First-principles data

Formula & Space group & Functional & Spectral width of the indefinite-permittivity range [eV] & Mean imaginary dielectric constant ε₂ due to interband transitions at wavelengths of 800 to 2500 nm \\
\hline
Al$_{2}$Zn$_{9}$Ca & I4$_{1}$/amd & r2SCAN meta-GGA & 0.00 & 72 \\
In$_{3}$Pd$_{4}$Mg & I4/mmm & r2SCAN meta-GGA & 0.00 & 5.7 \\
PtSrGe$_{2}$ & Cmcm & r2SCAN meta-GGA & 0.00 & 24 \\
Cu$_{3}$Rh$_{2}$Mg$_{3}$ & Pmmm & r2SCAN meta-GGA & 0.00 & 37 \\
Li2CaMg10 & Fmmm & r2SCAN meta-GGA & 0.00 & 48 \\
Sr4Pd2Bi5 & P2/m & r2SCAN+rVV10 & 0.00 & 29 \\
Mg5Pt & P-62m & r2SCAN meta-GGA & 0.00 & 30 \\
BaMg11Ag & C2/m & r2SCAN meta-GGA & 0.00 & 58 \\